{"compound": "CdSn₇Nb₈O₂₈", "space_group": "C2, #5", "method": "r²SCANh", "calculated band gap with spin-orbit coupling [eV]": 2.83, "density [g/cm³]": 5.67, "energy above competing phases [meV/atom]": 116}
{"compound": "Hg₃Cd₈RuTe₁₂", "space_group": "P1, #1", "method": "r²SCAN+rVV10", "calculated band gap [eV]": 0.00}